Crystal  Space group  Case  Functional  Result
Cu<sub>3</sub>TaAs<sub>2</sub>I<sub>2</sub>  Cmm2  +1.5% biaxial strain in the (010) plane, other dimensions held  PW91  electron band mass 1.32 mₑ
ScTaAl<sub>2</sub>  Pmn2<sub>1</sub>  -  LDA  density of states N(E) averaged over approximately E<sub>F</sub> ± 0.2 eV 0.640 states/eV per atom